Simulation summary

## Ba4MgAgSn4 in Cm, +2.25% shear strain between [100] and [010]
DFT-r2SCAN results
density of states within about 0.2 eV of the Fermi level: 0.401 states/eV per atom
energy relative to the unstrained cell: 1.165 meV/atom
shear stress: 0.474 GPa

## BiSbSe₄ in No. 12
BEEF-vdW results
density of states within about 0.2 eV of the Fermi level: 0.413 states/eV per atom

## ScPt₂Zn in No. 123
vdW-DF-cx results
density of states within about 0.2 eV of the Fermi level: 0.278 states/eV per atom

## Hf₂CAs in No. 194, on the lattice of Hf2CSb
optPBE-vdW results
density of states within about 0.2 eV of the Fermi level: 0.580 states/eV per atom

## orthorhombic SrCuO₂, +2.25% shear strain between [001] and [100]
DFT-HSE06 results
density of states within about 0.2 eV of the Fermi level: 0.107 states/eV per atom

## ordered Ta₀.₂Nb₀.₈As in No. 166, at 6 GPa
r2SCAN+rVV10 results
density of states within about 0.2 eV of the Fermi level: 0.808 states/eV per atom

## Sr₃Ag₄Si₂ in No. 12, on the lattice of Sr3Zn4Si2
SG4 results
density of states within about 0.2 eV of the Fermi level: 0.408 states/eV per atom

## MgGe₂ in No. 139
DFT-PBEsol results
density of states within about 0.2 eV of the Fermi level: 0.441 states/eV per atom
mean Fermi velocity: 11.31 10⁵ m/s
shear modulus (Hill average): 11.24 GPa
Young's modulus (Hill average): 31.65 GPa
energy relative to the R-3m structure: 87.84 meV/atom
Poisson's ratio (Hill average): 0.408

## BaSrCuP₂ in No. 36, +2% biaxial strain in the (001) plane, other dimensions held
DFT-PBEsol results
density of states within about 0.2 eV of the Fermi level: 0.620 states/eV per atom
energy relative to the unstrained cell: 6.725 meV/atom
mean in-plane stress, positive in tension: 2.076 GPa

## RaCrF6 in R-3m, on the lattice of RaMoF6
DFT-r2SCAN results
density of states within about 0.2 eV of the Fermi level: 0.667 states/eV per atom
spin polarisation near the Fermi level: 100 %
largest spin moment on one atom: 2.020 μB

## Pd₆InSb in No. 123
TPSS results
density of states within about 0.2 eV of the Fermi level: 0.333 states/eV per atom

## PdCu₈ in No. 139, +2.4% uniaxial strain along [001]
MS2 results
remark: doubtful: the k-mesh, or the interpolation on it, may be too coarse
density of states within about 0.2 eV of the Fermi level: 0.284 states/eV per atom

## TiSe₂ in No. 166
rev-vdW-DF2 results
density of states within about 0.2 eV of the Fermi level: 0.307 states/eV per atom
mean Fermi velocity: 3.883 10⁵ m/s

## AgCu2In5 in Cm, -2.4% biaxial strain in the (001) plane, other dimensions held
DFT-r2SCAN results
remark: doubtful: the k-mesh, or the interpolation on it, may be too coarse
density of states within about 0.2 eV of the Fermi level: 0.301 states/eV per atom

## Cr₂CoGe in No. 216
TASK results
density of states within about 0.2 eV of the Fermi level: 0.556 states/eV per atom
mean Fermi velocity: 1.783 10⁵ m/s
spin polarisation near the Fermi level: 97.06 %
largest spin moment on one atom: 3.429 μB

## W₂HfS₂Se₄ in No. 156
HSE06+D3(BJ) results
density of states within about 0.2 eV of the Fermi level: 0.058 states/eV per atom

## Ti4CoHg in P4/mmm
PBEsol+SOC results
remark: doubtful: the run may have ended in a false, metastable or unconverged electronic or spin state
density of states within about 0.2 eV of the Fermi level: 0.792 states/eV per atom
largest spin moment on one atom: 0.002 μB

## ScAuTe₂ in No. 166
DFT-PBEsol results
density of states within about 0.2 eV of the Fermi level: 0.193 states/eV per atom
mean Fermi velocity: 3.990 10⁵ m/s

## MgZrZn in P4/nmm
DFT (LDA) results
density of states within about 0.2 eV of the Fermi level: 0.552 states/eV per atom

## AuSn in No. 11
DFT-PBEsol results
density of states within about 0.2 eV of the Fermi level: 0.407 states/eV per atom
mean Fermi velocity: 9.593 10⁵ m/s

## SrMgAl4 in F-43m
HSE12s results
density of states within about 0.2 eV of the Fermi level: 0.464 states/eV per atom

## Fe₇Ga in No. 139, on the lattice of Fe7Sn
TPSS results
density of states within about 0.2 eV of the Fermi level: 0.585 states/eV per atom
spin polarisation near the Fermi level: -31.25 %
largest spin moment on one atom: 2.498 μB

## RhPt₃ in No. 129
DFT-r2SCAN results
density of states within about 0.2 eV of the Fermi level: 1.595 states/eV per atom

## TiAl₃ in No. 225
TPSS results
density of states within about 0.2 eV of the Fermi level: 1.023 states/eV per atom
mean Fermi velocity: 3.181 10⁵ m/s